| formula | symmetry | case | functional | remark | mean electron mass [electron masses] |
|---|---|---|---|---|---|
| BiSrSbO<sub>6</sub> | P312 | at a pressure of 5 GPa | GGA-PBEsol | - | 0.42 |
| HfZrO4 | Pc | -1.6% biaxial strain in the (001) plane | GLLB-SC | - | 2.04 |
| ordered GaSe<sub>0.5</sub>S<sub>0.5</sub> | P-6m2 | (0001) in-plane biaxial strain of -2.4% | r2SCAN+rVV10 | doubtful | 0.64 |
| MgGeN<sub>2</sub> | R-3m | - | vdW-DF-C09 | - | 0.38 |
| In2AlPAs2 | Cm | +1.6% uniaxial strain along [010] | DFT-LDA | - | 0.05 |
| Ga4Se3S | P3m1 | - | rev-vdW-DF2 | - | 0.12 |
| Al<sub>2</sub>ScLaO<sub>6</sub> | R32 | - | r²SCAN | - | 2.09 |
| ordered CsPbCl<sub>1.5</sub>Br<sub>1.5</sub> | P-4m2 | - | optB88-vdW | - | 0.23 |
| Hf<sub>2</sub>PbBaO<sub>6</sub> | P4/mmm | - | DFT-LDA | doubtful | 0.82 |
| ordered In<sub>0.4</sub>Ga<sub>0.6</sub>P | R3m | - | r²SCAN | - | 0.17 |
| ordered Mg<sub>0.5</sub>Cd<sub>0.25</sub>Zn<sub>0.25</sub>O | Pm | (001) in-plane biaxial strain of +1.6% | GGA-PBE | - | 0.24 |
| ordered Mo<sub>0.25</sub>W<sub>0.75</sub>Te<sub>2</sub> | Imm2 | - | r²SCAN | doubtful | 0.46 |
| P<sub>2</sub>TeO<sub>8</sub> | C2/m | - | r²SCAN | - | 0.71 |
| ordered Hf<sub>0.5</sub>Zr<sub>0.25</sub>Ti<sub>0.25</sub>O<sub>2</sub> | P-4m2 | at a pressure of 3 GPa | GGA-PBE | doubtful: the differences between the cells may be largely numerical noise or rounding | 1.30 |
| Sn<sub>3</sub>HfO<sub>8</sub> | Pmmm | sheared by +0.75% between the [100] and [001] axes | rev-vdW-DF2 | - | 0.23 |
| AuCsF<sub>2</sub> | R-3m | - | r2SCAN+D3(BJ) | - | 0.54 |
| HfZrPbBaO<sub>6</sub> | Pmm2 | lattice fixed to that of BaPbZrTiO<sub>6</sub> | GGA-PBE | - | 0.58 |
| Sn<sub>5</sub>ZnO<sub>6</sub> | Cm | - | GGA-PBE | doubtful | 0.65 |
| ordered Ga<sub>0.75</sub>Al<sub>0.25</sub>As | Pm | sheared by +4.5% between the [001] and [100] axes | DFT-LDA | - | 0.06 |
| InYLi<sub>2</sub>O<sub>4</sub> | I-4m2 | - | GGA-PBEsol | - | 0.40 |
| BaZnOSe | Pm | - | GGA-PBE | - | 0.37 |
| ordered W<sub>0.5</sub>Mo<sub>0.5</sub>Te<sub>2</sub> | P-6m2 | - | GGA-PBE | - | 0.42 |
| ordered Mg<sub>0.875</sub>Zn<sub>0.125</sub>O | P2/m | sheared by +1.2% between the [100] and [010] axes | GGA-PBEsol | - | 0.34 |
| Li<sub>2</sub>CO<sub>3</sub> | C2/m | - | GGA-PBE | - | 2.01 |